Calculated properties

Q: What does DD-PBE0 on HSE06 geometries give for Li on Al's site in wurtzite AlN [P63mc] (charge 0, spin 1, about Cs symmetry, nucleus: Al with 4 N at 1.87 to 1.89 Å, 1.89 Å from the atom with the most spin) (remark: the isotropic part lacks core polarization)?
A: The a_iso(²⁷Al) is -13.1 MHz and the ²⁷Al dipolar hyperfine coupling b (A∥ = a_iso + 2b) is 0.54 MHz.

Q: What does HSE06 give for Ta substituting for Al (Ta_Al) in corundum (alumina) (charge -3, spin 1/2, about C1 symmetry, nucleus: Al with 5 O at 1.82 to 2.10 Å, 2.52 Å from the atom with the most spin) (remark: this charge is never the stable one; the isotropic part lacks core polarization)?
A: The a_iso(²⁷Al) is 71.3 MHz and the ²⁷Al dipolar hyperfine coupling b (A∥ = a_iso + 2b) is 5.42 MHz.